uncovered InAs(110) surface, reaction H2 → H* + H* (dissociative adsorption), 1.57 nm² slab cell by ωB97M-V//r2SCAN+rVV10 (remark: r2SCAN+rVV10 missed its lab check on barriers) → activation barrier from the adsorbed state 1.73 eV, transition-state energy relative to the separated reactants 1.62 eV, activation energy for the back reaction 1.28 eV, Ea,overall (largest energy increase from any state to a later one) 1.73 eV
zinc blende ZnO doped with Sc on 12.5% of cation sites, charge-compensated by cation vacancies on 6.25% of cation sites, cell and ions relaxed to zero stress, single Zn39Sc6O48 SQS cell by r2SCAN+rVV10 → average Bader charge of Zn 1.28 e, average Bader charge of Sc 2.05 e, average Bader charge of O -1.29 e
aqueous cleavage of the Zn-O bond of Zn(OH)(H2O)2-OSn(OH)3 (a cluster model of an oxide of In, Ga, Zn or Sn, such as IGZO or ITO) by water, 3 extra explicit H2O, pure water, hydrolysis reaction by PBE0-D3(BJ)/SMD//B3LYP-D4 (remark: this method missed its lab check; includes the metal's uptake of water; the metal may hold too few waters; forms with a further bridge, which can be much lower, were left out) → Gibbs energy change ΔG for forming the prereaction complex from the separated reactants at 25 °C -89.7 kJ/mol, free energy barrier to Zn–O bond breaking measured from the isolated reactants at 25 °C -53.7 kJ/mol
added helium atom in amorphous Ta36Si14N50, in one cell, at the highest saddle of the easiest endless path, with nearby atoms Ta 1.84, Si 2.06, N 2.17 Å away, without zero-point energy by r2SCAN (remark: not checked against measurements; for H in metallic glasses such barriers are mostly above the measured ones; a learned potential made the glass) → activation energy for permeation per atom, referenced to gaseous He 3.68 eV, diffusion activation energy 3.01 eV
interstitial B at the coincidence interface of Al3Sc(111) with O-terminated α-quartz SiO2(0001), preferred site, area per solute 0.87 nm², surface cell ratio 3:4, relative rotation 30°, residual SiO2 strain 1.7% / 1.7% by r2SCAN (remark: an idealized interface, with no sites tried inside the SiO2; the partner has distorted; a lower structure may exist) → d_min(B-Al) at the B solute 2.16 Å, d_min(B-Sc) at the B solute 2.72 Å, Bader partial charge of the B impurity atom -3.45 e, atomic volume of the B solute (Voronoi) 12.7 Å3
HfZrO4 (hafnium zirconium oxide) (space group No. 7), O self-interstitial, polar orthorhombic phase, Hf and Zr in alternate (001) planes, charge -2, C1 symmetry, local vibrational mode: the only one by r2SCAN (remark: its lab check passed, but had no case like this; may lie within the host's longitudinal optical band) → harmonic wavenumber shift Δν on substituting ¹⁸O for ¹⁶O at the defect's oxygen site -3.7 cm⁻¹
a-InZnO (In:Zn = 1:3), O atom (bonded to 2 In and 2 Zn at 1.98 to 2.24 Å), undefected host, quenched structure no. 6 by HSE06 on r2SCAN geometries (remark: such values missed their lab check; a learned potential made the glass) → C_Q (e²qQ/h) of ¹⁷O 2.96 MHz
GaN (gallium nitride), complex of a P substitutional on N and interstitial H, spin-polarized, total moment 1 μB at charge state 0 and 0 μB at charge state -1, not the lowest-energy structure but a metastable one at charge state 0 by DD-r2SCAN (remark: one charge is never the lowest (negative U); such values missed their lab check) → spectral width of the emission at T = 0 K (e⁻ capture, initial q = 0) 0.55 eV, emission bandwidth at 0 K for hole capture by a center of charge -1 0.37 eV
elementary step cyclo[C(CH2)CCHCHCH]* → cyclo[C(CH2)CCCHCH]* + H* on D0₂₃-type ZrAl3(110) with Al termination by rev-vdW-DF2 (remark: this method missed its lab check) → barrier height from the adsorbed reactant to the transition state 1.20 eV
a-GaZnO (Ga:Zn = 1:2), O atom (bonded to 1 Ga and 2 Zn; 2.54 Å from the defect) at an O vacancy holding two H (charge 0; as two H on metals; the missing O was bonded to 1 Ga and 3 Zn; nearest metals Ga at 1.7 Å, Zn at 2.2 Å, Zn at 2.4 Å, Zn at 2.5 Å and Zn at 3.3 Å) by HSE06 on r2SCAN geometries (remark: such values missed their lab check; a learned potential made the glass; includes a lasting rearrangement of the glass) → C_Q (e²qQ/h) of ¹⁷O 4.89 MHz
COH* → CO* + H* on the Si/Ti-terminated C54-TiSi2(131) surface (lattice parameters a < b < c) by rev-vdW-DF2 (remark: not checked against measurements) → reaction energy E_rxn, non-interacting separate adsorbates -0.87 eV
Si–Cl bond scission via acid hydrolysis with H3O⁺(aq) in the post-halogen-etch silicon model cluster Si(SiH3)3–Cl, no-adduct direct mechanism, +1 explicit H2O, 1 M etchant by ωB97M-V/SMD//B3LYP-D4 (remark: this method missed its lab check; with so few waters the separated reactants lie too high, so the etchant seems too reactive) → Gibbs energy change ΔG for forming the prereaction complex from the separated reactants at 25 °C 35.5 kJ/mol
bilayer of WSiGeN4 (N-Si-N-W-N-Ge-N from the bottom) in AbBcBbA CaAbAaC stacking, stacking notation starts at the bottom, capitals mark anions by HSE06-D3(BJ) on r2SCAN+rVV10 geometries (remark: not checked against measurements) → electrostatic potential step Δφ across the slab (vacuum above minus below) -1155.3 mV
a-InZnO (In:Zn = 2:1), O atom (bonded to 2 In and 1 Zn; 2.82 Å from the defect) at interstitial H (charge -1; as H on metal; nearest metals Zn at 1.7 Å, In at 2.0 Å, Zn at 2.5 Å, In at 3.1 Å and In at 3.3 Å) by HSE06 on r2SCAN geometries (remark: such values missed their lab check; a learned potential made the glass; usually not the lowest form at this charge; includes a lasting rearrangement of the glass) → C_Q (e²qQ/h) of ¹⁷O 5.54 MHz
monoclinic HfO2 (space group P21/c), N on O's site next to N on O's site, on the O site with 3 Hf neighbours at a mean 2.08 Å and the O site with 3 Hf neighbours at a mean 2.08 Å, net spin 1 μB at charge +1 and 0 μB at charge 0 by r2SCAN (remark: it has rearranged away from the named sites; one charge is never the lowest (negative U); such values missed their lab check) → reorganization energy in charge state +1, from the optimized geometry of charge state 0 1.44 eV, SHR in charge state +1, from the geometry of charge state 0 59, ħω_eff, charge state q = +1, along the +1/0 configuration coordinate 21 meV, reorganization energy in charge state 0, from the optimized geometry of charge state +1 1.14 eV, SHR in charge state 0, from the geometry of charge state +1 41, ħω_eff, charge state q = 0, along the +1/0 configuration coordinate 23 meV
reaction Al(iPr-amd)(C2H5)2* → Al(iPr-amd)(C2H5)* + C2H5* on Al/Cu-terminated η2-CuAl(001) (axes b < c < a), iPr-amd: N,N'-diisopropylacetamidinate by r2SCAN+rVV10//rev-vdW-DF2 (remark: the same calculation in rev-vdW-DF2 missed its lab check; the barrier may be too low, as DFT didn't follow the whole path; the top lies below the separated reactants or products) → barrier height from the adsorbed reactant to the transition state -0.02 eV, TS energy vs. gas-phase reactant -1.34 eV